Task: estimate the r²SCAN result for Ca2CeS4 (Pbam).
Answer: electrons per atom (filled shells, Ce 5d) 2.1, electrons per atom (filled shells, Ce 4f) 1.0, band centre from the valence band top (filled shells, Ce 4f) -0.63 eV, electrons per atom (filled shells, S 3p) 4.9 and band centre from the valence band top (filled shells, S 3p) -1.46 eV

Task: estimate the r²SCAN result for Fe4CoB2P (I4/mcm).
Answer: reflectance (450 nm) 48 %, reflectance (550 nm) 52 %, reflectance (633 nm) 51 % and reflectance (650 nm) 51 %

Task: estimate the r²SCAN+rVV10 result for RbK2TlBr6 (R3).
Answer: energy above hull 45 meV/atom, cohesive energy 2.80 eV/atom, density 3.71 g/cm³ and formation energy with spin-orbit coupling -1.394 eV/atom

Task: estimate the r²SCAN result for Ni2Ru2Rh7 (P-1).
Answer: volume 13.2 Å³ per atom

Task: estimate the r²SCAN+rVV10 shifted to the HSE06 gap result for KNpGeBr6 (P-31c).
Answer: refractive index at 589 nm (across c) 1.91 and refractive index at 589 nm (along c) 1.89

Q: What does r²SCAN give for LiFe6Ge5 (R-3m)?
A: The unscreened plasma energy of free electrons is 2.22 eV, the least unscreened plasma energy over polarisations is 1.76 eV, the lowest plasmon is 18.31 eV, the sunlight absorbed by an opaque piece is 45 %, the daylight through a 10 nm film is 22 % and the width of hyperbolic range is 0.00 eV.

Q: What does r²SCAN give for Ba2Pd4Sn3Ge (P-4m2)?
A: The colour CIELAB (L*) is 83, the colour CIELAB (a*) is -5, the colour CIELAB (b*) is 24 and the colour CIELAB (C*) is 24.

Q: What does r²SCAN+rVV10 give for CaY2Te2Se2 (P2/m)?
A: The hole mass (at 3° from a) is 0.47 m_e, the hole mass (along b) is 0.64 m_e and the hole mass (at 3° from the normal to the ab plane) is 1.1 m_e.

Task: estimate the r²SCAN result for YCu3Te3 (R-3).
Answer: elastic constant (C15) -2.8 GPa

Task: estimate the r²SCAN result for La2U2S9 (Pmma).
Answer: sizes of spin moments (with spin-orbit coupling, U) 1.65 μB and net spin moment (with spin-orbit coupling) 3.52 μB per formula unit

Q: What does HSE give for BiNiPoO6 (P-31c)?
A: The sizes of the largest moments within atomic spheres (Ni) is 1.67 μB.

Q: What does r²SCAN give for τ-Co23B6?
A: The absorption of a small sphere in water (400 to 700 nm) is 14 μm²/μm³ and the absorption of a small sphere in water (700 to 1350 nm) is 3.8 μm²/μm³.